r²SCAN + T-matrix and Boltzmann transport predicts that Ru at the C position in 3C-SiC (F4̄3m) (N_defect = 1E+20 cm-3, zero defect charge) (remark: this method missed its lab check; may not be converged in the phonon mesh) has a phonon thermal conductivity at 300 K with mean free paths limited to 20 nm by boundary scattering of 28.8 W/(m K), a phonon thermal conductivity at 300 K with mean free paths limited to 100 nm by boundary scattering of 62.7 W/(m K) and a phonon thermal conductivity at 300 K with mean free paths limited to 1000 nm by boundary scattering of 103 W/(m K). HSE06 (partly with r²SCAN force constants) + T-matrix and Boltzmann transport gives O on As's site in zinc-blende InAs (F-43m) (charge +1, no free-carrier scattering) (remark: the same calculation in r2SCAN missed its lab check on dopants that give free carriers; the defect's scattering is probably a little low) a κL at 300 K with 1 × 10¹⁷ defects/cm³ of 27.0 W/(m K), a κ_lat(300 K) at a defect concentration of 1×10¹⁸ cm⁻³ of 25.2 W/(m K), a phonon thermal conductivity at 300 K and a defect density of 1 × 10¹⁹ cm⁻³ of 18.9 W/(m K), a lattice thermal conductivity at 300 K for a defect concentration of 1 × 10²⁰ cm⁻³ of 9.85 W/(m K) and a lattice thermal conductivity at 300 K for a defect concentration of 1 × 10²¹ cm⁻³ of 4.04 W/(m K).